DFT results

## Ba2In4GaGe3 in P-4m2
r²SCAN results
modulus of elasticity in shear: 10.6 GPa
E: 29.5 GPa
Poisson ratio (ν): 0.39
theoretical density: 6.27 g/cm3
bulk modulus under hydrostatic loading: 46.7 GPa
elastic anisotropy index Aᵁ: 27

## TiFeNi2 in P4/mmm
r²SCAN results
nearest-neighbour spacing d(Ni–Ni): 2.54 Å
shortest Ti–Fe bond length: 2.54 Å

## Cs3CaGe2Br9 in P-3m1
r2SCAN + spin-orbit coupling results
magnitude of the valence-band spin splitting: 0.00 meV
valence-band spin-splitting coefficient α: 0.00 eV Å
SOC-induced conduction-band spin splitting: 0.00 meV
k-linear conduction-band spin-splitting coefficient: 0.00 eV Å

## Cs2Na12Te7 in P-6
r2SCAN+rVV10 results
shortest Na–Te bond length: 3.00 Å
shortest Cs–Te bond length: 3.92 Å

## C12H16Br2 in P21/c
r2SCAN+rVV10 results
energy above the ground-state hull: 72 meV atom⁻¹
crystal binding energy relative to isolated atoms: 4.54 eV atom⁻¹
theoretical density: 1.92 g/cm3

## Mg4Pt2InGa in P-6m2
r²SCAN results
R at λ = 450 nm: 47 %
R at λ = 550 nm: 55 %
R at λ = 633 nm: 52 %
R at λ = 650 nm: 52 %

## Mg2UO2(PO4)2 in C2/m
r²SCAN results
EFG tensor eigenvalue V_zz for P: -1.32 ×10²¹ V/m²
electric field gradient asymmetry η at the phosphorus nucleus: 0.47

## Ge8Se7S in P-1
r2SCAN+rVV10 shifted to the HSE06 gap results
n(589 nm) at 58° from the b axis: 4.28
principal refractive index at 589 nm (30° from a): 4.35
refractive index (589 nm, nearly ⊥ ab plane): 4.70

## Fe3Te2Se in Cmm2
r2SCAN+rVV10 results
valence-band density-of-states effective mass: 1.6 m_0
N_v at 300 K: 5.1e+19 per cm³
energy offset ΔE to the next same-spin valence band: 0.15 eV

## Co2Pd in I4/mmm
r²SCAN results
real part of the dielectric constant at a wavelength of 633 nm: -13
ε_2 at 633 nm: 22

## ThP in Fm-3m
r²SCAN results
D(E_F): 0.60 per eV per atom

## PtSn5 in I4/mcm
r²SCAN results
real part of the dielectric constant at a wavelength of 633 nm: -16
ε_2 at 633 nm: 34

## CaRh6Sn6 in Immm
r²SCAN results
D(E_F): 0.28 per eV per atom

## Cd2OSe in Pnma
r²SCAN results
imaginary part of the interband dielectric function at 0.5 eV: 1.2
imaginary part of the interband dielectric function at 0.75 eV: 1.1
imaginary part of the interband dielectric function at 1 eV: 1.5
imaginary part of the interband dielectric function at 1.25 eV: 1.7
imaginary part of the interband dielectric function at 1.5 eV: 1.8
imaginary part of the interband dielectric function at 2 eV: 1.9

## potassium vanadyl phosphate in P212121
r2SCAN+U results
O 2p orbital occupancy per atom: 4.9
centroid of the occupied O 2p PDOS (E_VBM = 0): -3.96 eV

## Sc2AgSn in Fm-3m
r²SCAN results
Sc local moment: 0.37 μB
Ag local moment: 0.04 μB
Sn local moment: -0.06 μB

## NbNi12Sb3 in P4/mmm
r²SCAN results
theoretical E_gap with SO coupling: 0.00 eV

## Cs2NiCrSe4 in C2/c
r2SCAN+rVV10 results
mean Cs Bader volume: 37.1 Å³
mean Ni Bader volume: 13.7 Å³
mean Cr Bader volume: 11.4 Å³
mean Se Bader volume: 35.8 Å³

## KBiGeS3 in P21/m
r2SCAN+rVV10 results
EFG tensor eigenvalue V_zz for K: -1.46 ×10²¹ V/m²
electric field gradient asymmetry η at the potassium nucleus: 0.22
magnitude of the K quadrupole coupling constant: 2.13 MHz
position of the highest-frequency peak in the potassium NQR spectrum: 1.08 MHz
EFG tensor eigenvalue V_zz for Bi: 3.86 ×10²¹ V/m²
electric field gradient asymmetry η at the bismuth nucleus: 0.62

## Sr3AgIn3 in C2/m
r²SCAN results
bulk modulus B: 33 GPa

## Ca2Zn4Ga3Al in P-4m2
r²SCAN results
Zn 3d orbital occupancy per atom: 9.9
occupied Zn 3d band center relative to the Fermi level: -7.54 eV
Ga 4s orbital occupancy per atom: 1.5
occupied Ga 4s band center relative to the Fermi level: -6.46 eV
Ga 4p orbital occupancy per atom: 3.3
occupied Ga 4p band center relative to the Fermi level: -2.53 eV

## CoPdPt2 in P4/mmm
r²SCAN results
theoretical E_gap with SO coupling: 0.00 eV

## Li2InSn in Pmmn
r²SCAN results
ρλ along the worst axis: 23.2 ×10⁻¹⁶ Ω m²

## Ba2ZnO2F2 in I4/mmm
r²SCAN results
Ba 5p orbital occupancy per atom: 5.9
centroid of the occupied Ba 5p PDOS (E_VBM = 0): -12.69 eV
Zn 3d orbital occupancy per atom: 9.9
centroid of the occupied Zn 3d PDOS (E_VBM = 0): -6.21 eV
O 2p orbital occupancy per atom: 5.3
centroid of the occupied O 2p PDOS (E_VBM = 0): -2.94 eV